We ran optPBE-vdW on LaTa2Fe3 intermetallic (P4/mmm, no. 123) and found that its density of states within about 0.2 eV of the Fermi level is 0.807 states/eV per atom. When the (010) face of ordered W0.5Mo0.5Ge0.5Si1.5 (Cmcm, no. 63) (7.9 Å slab) is calculated with hybrid DFT (HSE06), the density of states within about 0.2 eV of the Fermi level is 0.234 states/eV per atom. We ran DFT (LDA) on a (001)-cut slab of TaNb2 intermetallic (ca. 10 Å thick, outermost niobium exchanged for nickel) and found that its density of states within about 0.2 eV of the Fermi level is 1.140 states/eV per atom. We ran DFT (LDA) on the platinum nickel silicide PtNi2Si4 (R-3m, no. 166) and found that its density of states within about 0.2 eV of the Fermi level is 0.272 states/eV per atom. We ran HISS on the (110) face of ordered CoNiGe0.5Si1.5 (Fmm2, no. 42) (11.0 Å slab) and found that its density of states within about 0.2 eV of the Fermi level is 0.124 states/eV per atom and its largest spin moment on one atom is 1.658 μB. We ran vdW-DF-C09 on the (101) surface of NiGe4 (P4/nbm) (3.8 Å film) (remark: doubtful) and found that its density of states within about 0.2 eV of the Fermi level is 0.559 states/eV per atom. We ran mBEEF on the (110) surface of Ti2V2Ir (I4/mmm) (8.6 Å film) and found that its density of states within about 0.2 eV of the Fermi level is 0.954 states/eV per atom. When the (100) face of nickel hafnium germanide Ni2HfGe2 (I4/mmm, no. 139) (7.6 Å slab) is calculated with DFT (PBEsol), the density of states within about 0.2 eV of the Fermi level is 0.919 states/eV per atom.